Computed values

Compound & Space group & Theory & E_f [eV per atom] \\
\hline
Ga2TaNbN4 & P-6m2 & PET-OMat-S (machine-learned potential) & -0.54 \\